the gas-phase abstraction Cu(iPr-amd) + CH3 → Cu(CH3CH(CH3)NC(CH3)NC(CH3)CH3) + CH4, iPr-amd: N,N'-diisopropylacetamidinate / ωB97X-D3(BJ) / Hirshfeld charge of Cu in the first product: 0.34 e / interatomic distance R(C-H) of the newly created bond in the second product: 1.10 angstrom / second-product Mayer bond order for the newly created C–H bond: 1.00 / partial atomic charge of carbon in the second product (Hirshfeld method): -0.17 e